reaction Al(CH3CH(CH2)CH3)Cl* → AlCl* + CH3CH(CH2)CH3* on Al/Cu-terminated θ-CuAl2(101); harmonic transition-state theory on rev-vdW-DF2 (remark: this method missed its lab check on barriers); log10 of the forward rate coefficient in s⁻¹ at 200 °C 5.3; log10 of the forward rate coefficient in s⁻¹ at 300 °C 6.5; log10 of the forward rate coefficient in s⁻¹ at 400 °C 7.4; base-10 logarithm of the per-site reverse rate constant in s⁻¹ at 300 °C and unit coverages 7.1
rutile TiO2 (P42/mnm), Ta on Ti's site, charge 0, spin 1/2, about C2v symmetry, nucleus: Ti with 6 O at 1.86 to 2.03 Å, 2.86 Å from the atom with the most spin, the lower in isotropic coupling's size of 2 such; DD-PBE0 on HSE06 geometries (remark: the defect's images may have set the spin's place); spin density integrated over the atom's Voronoi cell 0.100 electrons
ligand redistribution VOCl3(g) + Al(C2H5)3(g) → VO(C2H5)Cl2(g) + Al(C2H5)2Cl(g); ωB97X-D3(BJ); length of the newly formed V–C bond in the first product 1.98 angstrom; Mayer bond order between the newly bonded V and C atoms in the first product 1.10; Hirshfeld partial charge on the V atom of the first product 0.46 e; length of the newly formed Al–Cl bond in the second product 2.11 angstrom; Mayer bond order between the newly bonded Al and Cl atoms in the second product 1.14; Hirshfeld partial charge q(Al) in the second product 0.56 e
regular N atom near the interface of nitrided SiO2 on the polar faces of 4H-SiC, 1.0 Å into the 4H-SiC from interface 2, the C face, (000-1), of 4H-SiC against nitrided SiO2, total charge +1, reaction: H in a bond of the channel → H on the interface's N; r2SCAN (remark: one path at one site in one model; not checked against measurements); reverse reaction barrier 0.77 eV
Si(100)-(2×1), with one NH2 and one H on each dimer, and every NH2 on the same side of the row, Si atom (in SiH3; bonded to 3 H, and to N of the surface) of reacted Si2H6 (split into H5NSi (with NH2 from the slab, with no bond to the surface) and SiH3 (on Si)), coverage 0.85 per nm²; PBEsol ΔSCF on r²SCAN+rVV10 geometries (remark: not checked against measurements; other products may be lower); Si 2p3/2 core-level shift (CLS) from the line of Si with bonds to 3 H and to Si in gas-phase Si2H6 -1.30 eV
ZrS2 (P-3m1), 1T polytype, in shear on (0001) along [-1100], other stresses relaxed; r²SCAN+rVV10 (remark: the indices depend on the axes' setting, which may be turned 180° about c from the usual one); energy increase ΔE relative to the unsheared crystal at 17.5% shear strain 16.1 meV/atom
hydroxylated α-cristobalite SiO2(101) (single silanols, 4.9 OH/nm²), C atom (in C6H18N3O3Zr; bonded to 3 H and N; one of 5 alike) of the adsorbed product of the step O-Zr(NMe2)3* + O3 → O-Zr(NMe2)2(NMeCH2-OOOH)* (earlier: Zr(NMe2)4 binds at O-H and loses NMe2 as HNMe2), coverage 0.61 per nm²; HSE06 ΔSCF on r²SCAN+rVV10 geometries (remark: its lab check passed, but had no case like this; the product may have lower forms); C 1s binding energy (referenced to the vacuum level of the adsorbate-free surface, calibrated to one measured line) 290.89 eV
Hf0.5Zr0.5O2:Sn (Pca2₁, Sn on 6.25% of cation sites), (111) film at -2% biaxial strain, one quasi-random Hf15Zr15Sn2O64 cell; PBEsol (remark: not checked against measurements); direction-averaged clamped-strain static permittivity 22.6; out-of-plane static relative permittivity of the film, strain-clamped 23.9; mean optical dielectric constant 5.33; clamped static relative permittivity along a (long axis) 19.9; static dielectric constant along b at fixed strain 24.2; static dielectric constant along the polar c axis at fixed strain 23.8
aqueous OH⁻ etch step that cleaves the Si-H bond of SiH2(NH2)-H (a cluster representing H-rich nitride or polysilazane), 3 further explicit waters, etchant at 1 mol/L, an alternative to the lowest path found, associative path; PBE0-D3(BJ)/SMD//B3LYP-D4 (remark: this method missed its lab check); ΔG‡ at 25 °C (maximum rise in G from the reactants or any prior minimum) 56.7 kJ mol⁻¹
rutile SnO2 (P42/mnm), Cu on Sn's site, charge 0, spin 3/2, about C2v symmetry; DD-PBE0 on HSE06 geometries (remark: the ground state is unsure); net unpaired spin on all copper atoms combined 1.09 electrons; net unpaired spin on all oxygen atoms combined 1.92 electrons; net unpaired spin on all tin atoms combined -0.01 electrons
R3m phase of InGaZnO4 with lanthanum impurities occupying 6.25% of the indium lattice sites (7.7×10²⁰ per cm³), crystal with Ga and Zn in separate layers, periodic array of neutral dopants, at the undoped r2SCAN lattice, no spin-orbit coupling; LAK on r²SCAN geometries (remark: the same calculation in HSE06 missed its lab check); theoretical energy gap change due to doping, between the band edges of host character 0.088 eV
inward diffusion of B at the Si-terminated PtSi(011) surface, axes b < a < c, 1.3 B atoms/nm², from its most stable site on the surface to that up to 2.37 Å deep; r²SCAN+rVV10 + harmonic transition-state theory on rescaled rev-vdW-DF2 geometries and vibrations (remark: not checked against measurements; metastable, as a structure with a displaced host atom lies lower; a lower route may have been missed; a lower minimum on the outer side makes the barrier from there higher; the saddle leads to a state with a displaced host atom); log₁₀ k (T = 200 °C, k in s⁻¹) -3.0; log₁₀ k (T = 300 °C, k in s⁻¹) -0.2; log₁₀ k (T = 400 °C, k in s⁻¹) 1.8
the reaction cyclo[C(CH2CH3)(SiI3)CHCHCHCH]* → cyclo[C(CH2CH3)(SiI2)CHCHCHCH]* + I* on Co/Si-terminated CoSi2(110); RPBE//rev-vdW-DF2 (remark: further bonds break past the saddle; the reactant is unbound in this method, so this means little); intrinsic activation energy of the surface step, from the adsorbed reactant 0.42 eV
monoclinic ZrO2 (P2_1/c), sulfur dopant on an oxygen site, charge +1, spin 1/2, on the O site with 3 Zr at a mean 2.09 Å, about C1 symmetry, nucleus: Zr with 6 O at 2.06 to 2.27 Å and 1 S at 2.45 Å, 2.45 Å from the atom with the most spin; HSE06 (remark: this charge is never the stable one; the isotropic part is numerically unsure by about 3 MHz; the isotropic part lacks core polarization); ⁹¹Zr isotropic hyperfine coupling constant -5.69 MHz
alpha-Al2O3, pair made of a nitrogen dopant on an oxygen site and a copper interstitial defect, charge +1, spin 1/2, about C1 symmetry, nucleus: O with 4 Al at 1.91 to 2.08 Å and 1 Cu at 1.96 Å, 1.96 Å from the atom with the most spin; r²SCAN on HSE06 geometries; ¹⁷O nuclear quadrupole coupling e²Qq/h 2.14 MHz; spin density integrated over the atom's Voronoi cell 0.059 electrons
ligand redistribution GeH2Cl2(g) + AlH3(g) → GeH3Cl(g) + AlH2Cl(g); transition-state theory with Eckart tunneling on ωB97M-V//ωB97X-D3(BJ) (remark: not checked against measurements; overstated, as the saddle lies below the reactants); log10 per-collision reaction probability (HPL, 100 °C) -3.1; log10 per-collision reaction probability (HPL, 200 °C) -3.3; log10 per-collision reaction probability (HPL, 300 °C) -3.4; log10 per-collision reaction probability (HPL, 400 °C) -3.5
aqueous cleavage of the Si-O bond of Si(SiH3)3-OH (a cluster model of silicon) by acid hydrolysis with H3O⁺, 3 further explicit waters, etchant at 1 mol/L, an alternative to the lowest path found, direct path with no adduct; ωB97M-V/C-PCM//B3LYP-D4 (remark: this method missed its lab check; probably too high, as the hydronium must stay beside the bond); ΔG‡ at 25 °C (maximum rise in G from the reactants or any prior minimum) 91.9 kJ mol⁻¹
interstitial O atom close to the interface of amorphous HfO2 with single-layer MoS2, 0.4 Å into the monolayer MoS2 from interface 1, bonded to 3 Hf at charge +1, bonded to 3 Hf at charge -2; HSE06+D3(BJ) (remark: one site in one model; one charge is only metastable; includes a wider rearrangement of the stack; the defect moves or rebonds away from this site; not converged with the cell's size; its depth differs with its charge; this method missed its lab check); CTL (0/-1) referenced to the VBM of single-layer MoS2 2.97 eV; (0/-1) charge transition level relative to the monolayer MoS2 CBM, measured downward -0.85 eV; ε(0/-1) − E_VBM, a-HfO2 3.80 eV; EC − Et (0/-1, a-HfO2) 1.76 eV
amorphous Ga-Zn oxide (Ga:Zn = 1:2), O atom (bonded to 1 Ga and 3 Zn; 3.77 Å from the defect) at an O vacancy holding one H (charge -1; as H on metal; the missing O was bonded to 1 Ga and 3 Zn; nearest metals Ga at 1.7 Å, Zn at 1.9 Å, Zn at 2.1 Å, Zn at 2.3 Å and Ga at 3.5 Å); r2SCAN (remark: not checked against measurements; a learned potential made the glass; metals trap two of the electrons, and in HSE06 such forms are almost never as stable as charge +1; without the cell's charged background, about 0.2 eV higher per unit of positive charge; with the core hole its sign may differ); O 1s XPS binding energy shift (initial-state approximation) referenced to the mean of all O sites in the defect-free film 0.15 eV; ΔEB(O 1s, initial state) with respect to the same site in the defect-free cell -0.06 eV
zinc-blende CdTe (F-43m), Au on Cd's site, net spin 1 μB at charge 0 and 0 μB at charge -1; HISS (remark: such values missed their lab check); PL FWHM (0 K, electron capture, initial charge 0) 0.11 eV; luminescence band width at 0 K for capture of a hole by the defect with charge -1 0.09 eV
wet-etch step in which HF in water breaks the Si-O bond of the SiO2 cluster model SiF3-OSi(OH)3, 6 further explicit waters, etchant at 1 mol/L, associative path; ωB97M-V/C-PCM//B3LYP-D4 (remark: this method missed its lab check); ΔG‡ at 25 °C (maximum rise in G from the reactants or any prior minimum) 36.4 kJ mol⁻¹; log10(k_Eyring/s⁻¹) per bond at 25 °C with 1 mol/L etchant 6.4
second transition state in the aqueous cleavage of the Si-O bond of SiF3-OZr(OH)3 (a cluster model of a silicate of Zr) by acid hydrolysis with H3O⁺, 3 further explicit waters, etchant at 1 mol/L, associative path; at this point: H transfer; B3LYP-D4/C-PCM; internuclear distance of the scissile Si–O bond to the leaving group 1.659 angstrom; imaginary frequency (absolute value) 236 cm^-1
MFM capacitor at V = 0 (film: Pca21 Hf0.5Zr0.5O2 (001), both electrodes: TaN (111) with Ta termination), 8 cation planes thick, ordered alloy, rock-salt TaN strained to fit the film, abrupt single-domain model, polarization counted from cubic fluorite, with 1 O removed for each outermost cation at its top interface, polarized away from the top interface; PBEsol on r²SCAN+rVV10 geometries (remark: not checked against measurements); electric field in the film perpendicular to the interfaces (positive in the polarisation direction) 1.8 MV/cm
Ni2Si (Pnma), vacancy-mediated migration of rhodium, on Ni's site, paired with a vacancy of Ni, axes b < a < c; r2SCAN; net Bader charge of the Rh atom in the transition state -0.74 e; transition-state rhodium magnetic moment 0 Bohr magnetons; V_rel (saddle point) 2.8 Å³; minimum Rh-Si distance at the transition state 2.37 angstrom; minimum Rh-Ni distance at the transition state 2.59 angstrom